Simulation summary

| Compound | Space group | Case | Theory | Result |
|---|---|---|---|---|
| monoclinic Ba₂GeO₂Te₂ | P2₁/m | (010)-oriented surface, 12.8 Å thin film | PBEsol | ⟨dNN⟩ 2.234 Å; vertical distance between the film's topmost and bottommost nuclei 12.44 Å; min. internuclear distance 1.770 Å |
| PdZrMoSe6 | Cm | sheet, 2 layers | r2SCAN+D3(BJ) | ⟨dNN⟩ 2.524 Å; out-of-plane distance between the outermost atoms 10.02 Å; mean spacing of neighbouring layers 6.121 Å |
| tetragonal Ag₂CdSiS₄ | I4̄2m | (100)-oriented surface, 11.0 Å thin film | r²SCAN | ⟨dNN⟩ 2.248 Å; vertical distance between the film's topmost and bottommost nuclei 11.32 Å; min. internuclear distance 2.072 Å |
| tetragonal AgZn₂GaS₄ | I4̄2m | (100)-oriented surface, 11.0 Å thin film | HSE06 | ⟨dNN⟩ 2.278 Å; vertical distance between the film's topmost and bottommost nuclei 11.24 Å; min. internuclear distance 2.180 Å |
| tetragonal ordered SnS₀.₂Se₀.₈ | I4/mmm | (001)-oriented surface, 14.8 Å thin film | r²SCAN | ⟨dNN⟩ 2.853 Å; vertical distance between the film's topmost and bottommost nuclei 11.73 Å; min. internuclear distance 2.813 Å |
| rhombohedral Cd₂Zn₂Se₃Te | R3m | (112̄0)-oriented surface, 4.2 Å thin film | HSE06 | ⟨dNN⟩ 2.486 Å; vertical distance between the film's topmost and bottommost nuclei 2.669 Å; min. internuclear distance 2.384 Å |
| cubic VMo | Pm3̄m | (110)-oriented surface, 8.6 Å thin film | r²SCAN | ⟨dNN⟩ 2.587 Å; vertical distance between the film's topmost and bottommost nuclei 6.450 Å; min. internuclear distance 2.553 Å |
| monoclinic CdSbO₂Cl | P2₁/m | (110)-oriented surface, 6.6 Å thin film | HSE06 | ⟨dNN⟩ 2.149 Å; vertical distance between the film's topmost and bottommost nuclei 5.699 Å; min. internuclear distance 1.956 Å |
| L12 PtNi3 | Pm-3m | (111) surface, 4.2 Å film | PBEsol | ⟨dNN⟩ 2.478 Å; vertical distance between the film's topmost and bottommost nuclei 2.088 Å; min. internuclear distance 2.459 Å |
| wurtzite-derived Mg2SbN3 | Cmc21 | (110) surface, 15.4 Å film | HSE06 | ⟨dNN⟩ 1.982 Å; vertical distance between the film's topmost and bottommost nuclei 13.65 Å; min. internuclear distance 1.901 Å |
| trigonal TiVN | P3m1 | (112̄0)-oriented surface, 7.2 Å thin film | PBEsol | ⟨dNN⟩ 1.948 Å; vertical distance between the film's topmost and bottommost nuclei 5.776 Å; min. internuclear distance 1.863 Å |
| orthorhombic Ag₂AlF₅ | Immm | (010)-oriented surface, 14.0 Å thin film | HSE06 | ⟨dNN⟩ 1.940 Å; vertical distance between the film's topmost and bottommost nuclei 13.57 Å; min. internuclear distance 1.755 Å |
| CoPd3 | I4/mmm | (100) surface, 7.6 Å film | PBEsol | ⟨dNN⟩ 2.578 Å; vertical distance between the film's topmost and bottommost nuclei 5.747 Å; min. internuclear distance 2.544 Å |
| half-Heusler ScPtSn | - | (110)-oriented surface, 6.7 Å thin film | r²SCAN | ⟨dNN⟩ 2.669 Å; vertical distance between the film's topmost and bottommost nuclei 4.703 Å; min. internuclear distance 2.602 Å |
| HgZn2Te3 | P3m1 | (11-20) surface, 8.8 Å film | r²SCAN | ⟨dNN⟩ 2.637 Å; vertical distance between the film's topmost and bottommost nuclei 7.610 Å; min. internuclear distance 2.590 Å |
| monoclinic InSbTe₃ | P2/m | two-dimensional (2D) nanosheet, N = 2 layers | r2SCAN+D3(BJ) | ⟨dNN⟩ 2.963 Å; out-of-plane distance between the outermost atoms 17.50 Å; mean spacing of neighbouring layers 10.25 Å |